| formula | case | method | remark | log10 of the pre-exponential factor for product desorption in s⁻¹ at 250 °C | log10(k_des/s⁻¹) of the gaseous product at 250 °C |
|---|---|---|---|---|---|
| amorphous HfO2 surface with an OH density of 6.7 nm⁻² | reaction O-H* + GeH4 → O-GeH3* + H2, 1.19 nm² periodic slab, gas held at 10 Pa | transition-state theory on r2SCAN+rVV10 | not checked against measurements; one patch of a glass that a learned potential made | 12.8 | 12.9 |
| β-Si3N4(0001) with 6.0 Si-H and 6.0 NH per nm² | reaction Si-H* + aniline → Si-NHPh* + H2, 1.50 nm² cell, gas at 10 Pa | transition-state theory on r2SCAN+rVV10 | not checked against measurements | 12.9 | 12.9 |